First-principles data

| Compound | Symmetry | System | Theory | Remark | Result |
|---|---|---|---|---|---|
| Li3POSe3 | Cm | - | PBEsol | - | bulk modulus 29 GPa |
| AuCaBi | F-43m | - | PBEsol+SOC | - | density of states within about 0.2 eV of the Fermi level 0.110 states/eV per atom |
| Al2PSb | R3m | +2.25% uniaxial strain along [0001] | HSE06 | - | theoretical band gap 0.91 eV |
| In$_{5}$GaAl$_{2}$O$_{12}$ | P1, No. 1 | - | HSE06 | - | mean distance from Ga to its 6 nearest neighbours 2.052 Å |
| VNbMoP$_{3}$ | R3, No. 146 | - | r2SCAN | - | lowest optical phonon at the zone centre (negative if imaginary) 202.7 cm⁻¹ |
| Cd$_{3}$HgTe$_{4}$ | P$\bar{4}$3m, No. 215 | - | r2SCAN | - | volume 35.3 Å³ per atom |
| AlSiTe$_{3}$ | P$\bar{3}$1m, No. 162 | - | rVV10 | - | volume 29.9 Å³ per atom |
| BaAg$_{2}$GeSSe$_{3}$ | P1, No. 1 | +2% axial strain in the [100] direction | PET-OMat-S (machine-learned potential) | without LO-TO splitting | top optical phonon 335 cm⁻¹ |